First-principles data

Calculations on tetragonal Ta2TiW3 (space group P4/mmm) with PET-OMAD-S (machine-learned potential) yield a K0 of 213 GPa.
Calculations on hexagonal MnPd5 (space group P-62m) with PET-OMat-S (machine-learned potential) (remark: not the ground state) yield a K0 of 154 GPa.